Experimentally, bulk BaTa2O6 (orthorhombic) has a band gap of 4.1 eV. When the (10-11) surface of BaTa2O6 (space group P-31m) (10.7 Å film) is calculated with HSE06, the calculated bandgap energy is 5.92 eV.

When a (010)-oriented surface of monoclinic scandium aluminate (space group No. 11) (thickness t = 11.3 Å) is calculated with PBEsol, the calculated bandgap energy is 3.71 eV.

We ran HSE06 on a (112̄0)-oriented film of IrCo₂Ni (t ≈ 8 Å, outermost Co atoms replaced with Rh) and found that its calculated bandgap energy is 0.00 eV.

When a (112̄0)-oriented surface of rhombohedral Sr₂ScBiO₆ (space group No. 148) (thickness t = 11.6 Å) is calculated with PBEsol, the calculated bandgap energy is 1.28 eV.

When a (110)-oriented surface of tetragonal SrMg₂Y (space group No. 123) (thickness t = 11.1 Å) is calculated with LDA, the calculated bandgap energy is 0.00 eV.

We ran HSE06 on a (100)-oriented surface of tetragonal ordered Mg₀.₈Zn₀.₂Se (space group No. 119) (thickness t = 4.1 Å) and found that its calculated bandgap energy is 3.85 eV.

When monoclinic indium niobate (space group No. 5) is calculated with HSE06, the calculated bandgap energy is 4.43 eV.

When the (110) surface of NbMnFeAl (space group F-43m) (6.2 Å film) is calculated with PBEsol, the calculated bandgap energy is 0.00 eV.

We ran r2SCAN on trigonal strontium nitride hydride (space group No. 164) and found that its calculated bandgap energy is 2.02 eV.

When the (11-20) surface of Ba8Sr6Ir (space group R-3) (11.4 Å film) is calculated with r2SCAN, the calculated bandgap energy is 0.00 eV.

We ran LDA on monoclinic GeSb₂Se₄ (space group No. 8) and found that its calculated bandgap energy is 0.23 eV.

We ran HISS on monoclinic CuMnBiSe₃ (space group No. 11) (remark: not the ground state) and found that its calculated bandgap energy is 0.99 eV.

Experimentally, ScCo (Pm-3m) has a band gap of 0 eV (CsCl type, a metal, no gap). We ran r2SCAN on ScCo (space group Pm-3m) and found that its calculated bandgap energy is 0.00 eV.

When the (11-20) surface of CaHgSn (space group P63mc) (9.6 Å film) is calculated with HSE06, the calculated bandgap energy is 0.27 eV.

In experiments on bulk ScB2 (P6/mmm), the band gap is 0 eV (a metal, no gap). When the (10-11) surface of AlB2-type ScB2 (space group P6/mmm) (12.8 Å film) is calculated with PBEsol, the calculated bandgap energy is 0.00 eV.

When Ta3NbC4 (space group Fmm2) is calculated with optB88-vdW, the calculated bandgap energy is 0.00 eV.